Computed values

Within r2SCAN with HSE06 band edges, Ir on Ga's site in alpha-Ga2O3 (R-3c) (remark: such peaks were too low in GaN) is found to have a peak emission energy E_em for hole capture at charge 0 (if radiative) of 1.72 eV.